Task: estimate the HSE06 + spin-orbit coupling result for holes in HgSO$_4$ [#31].
Answer: highest power factor over relaxation time (300 K) 30 ×10¹⁰ W/(m K² s), highest power factor over relaxation time (600 K) 61 ×10¹⁰ W/(m K² s) and highest power factor over relaxation time (900 K) 80 ×10¹⁰ W/(m K² s)

Task: estimate the r2SCAN+rVV10 result for YAlSe3 [Pm] (at 300 K).
Answer: median free path (heat carriers) 8.1 nm, median speed (heat carriers) 1.6 km/s and median lifetime (heat carriers) 5.6 ps

Q: What does r2SCAN meta-GGA give for CuAuGa$_2$O$_4$ [#187] (remark: signs depend on the cell's orientation)?
A: The piezoelectric strain coefficient (d22) is -0.3 pC/N.

Q: What does r2SCAN meta-GGA give for Ni$_2$GeSi [#26]?
A: The mean phonon frequency (Ni) is 201 cm-1, the mean phonon frequency (Ge) is 191 cm-1 and the mean phonon frequency (Si) is 289 cm-1.

Q: What does r2SCAN meta-GGA give for Suzuki-type Li$_6$MgCl$_8$?
A: The vibrational free energy (50 K) is 36 meV/atom, the vibrational free energy (100 K) is 33 meV/atom, the vibrational free energy (200 K) is 18 meV/atom, the vibrational free energy (298 K) is -8 meV/atom, the vibrational free energy (600 K) is -130 meV/atom and the vibrational free energy (1000 K) is -350 meV/atom.

Q: What does HSE06 + spin-orbit coupling give for Ca$_4$Cu$_3$Zn$_2$P$_5$ [#194]?
A: The undoped conductivity over relaxation time (300 K) is 4.3e-05 ×10¹⁸ per Ω m s, the undoped conductivity over relaxation time (600 K) is 0.034 ×10¹⁸ per Ω m s and the undoped conductivity over relaxation time (900 K) is 0.40 ×10¹⁸ per Ω m s.

Q: What does HSE06 + spin-orbit coupling give for wurtzite AlSb?
A: The undoped Seebeck coefficient (900 K) is -310 μV/K.

Q: What does r2SCAN meta-GGA give for YBi(BO$_3$)$_2$ [#148]?
A: The strongest infrared line is 1200 cm-1, the strongest infrared line's intensity is 6684 km/mol, the total infrared intensity is 10893 km/mol and the highest polar longitudinal frequency is 1345 cm-1.

Q: What does r2SCAN + spin-orbit coupling give for electrons in the conduction band of Sr$_2$Nb$_2$O$_7$ [#12]?
A: The Seebeck coefficient at 900 K (doping 1e+18 per cm³) is -787 μV/K, the Seebeck coefficient at 900 K (doping 1e+19 per cm³) is -589 μV/K, the Seebeck coefficient at 900 K (doping 1e+20 per cm³) is -390 μV/K and the Seebeck coefficient at 900 K (doping 1e+21 per cm³) is -186 μV/K.

Q: What does r2SCAN+rVV10 give for BaSrAgBi [#216]?
A: The rms displacement along one axis at 0 K (Ba) is 0.043 Å, the rms displacement along one axis at 0 K (Sr) is 0.050 Å, the rms displacement along one axis at 0 K (Ag) is 0.058 Å and the rms displacement along one axis at 0 K (Bi) is 0.038 Å.

Task: estimate the r2SCAN meta-GGA result for IrSi3As2 [P1] (remark: signs depend on the cell's orientation).
Answer: piezoelectric strain coefficient (d31) -0.6 pC/N, piezoelectric strain coefficient (d32) 0.2 pC/N, piezoelectric strain coefficient (d33) 0.3 pC/N, piezoelectric strain coefficient (d34) -0.3 pC/N, piezoelectric strain coefficient (d35) 0.1 pC/N and piezoelectric strain coefficient (d36) 0.2 pC/N

Task: estimate the r2SCAN meta-GGA result for C15 HfCo2 [Fd-3m].
Answer: highest mode slope 3.5 cm-1/GPa, highest mode Gruneisen parameter 1.90, least Gruneisen parameter of modes from 50 cm-1 1.0 and bulk modulus 184 GPa
Experimentally, it has a bulk modulus of 167 GPa.